First-principles data

| Compound | Space group | System | Theory | Cr–Si distance to the 3 nearest Si neighbors [angstrom] | k<sub>stretch</sub>(Cr–Si) for the 3 nearest Si atoms [eV/Å²] | Cr–C distance to the 3 nearest C neighbors [angstrom] | k<sub>stretch</sub>(Cr–C) for the 3 nearest C atoms [eV/Å²] | Distance from Cr to each of its 4th through 6th closest C neighbors [angstrom] | Cr–C stretching force constant for the 4th to 6th nearest C atoms [eV/Å²] |
|---|---|---|---|---|---|---|---|---|---|
| 4H-SiC | P63mc | interstitial Cr, 4H polytype, charge +1, 1 unpaired electron | hybrid DFT (HSE06) | 2.11 | 14.7 | 2.13 | 9.5 | 2.25 | 4.7 |